Calculated properties

Sr2NbVO6 (space group I4/m) by r2SCAN+U => basal-plane hole effective mass 5.7 m_0, m*h,∥c 6.8 m_0
Ca1 Cl6 Li2 Mg1 (space group R3, rhombohedral) by r²SCAN => basal-plane hole effective mass 7.2 m_0, m*h,∥c 2.0 m_0